With optB88-vdW, we obtain for the (11-20) surface plane of C1 Mo2 N2 Ta1 in #187 (4.3 Å film) a density of states within about 0.2 eV of the Fermi level of 0.686 states/eV per atom.
Calculations on VPd2Au2 in I4/mmm with LDA yield a density of states within about 0.2 eV of the Fermi level of 0.883 states/eV per atom.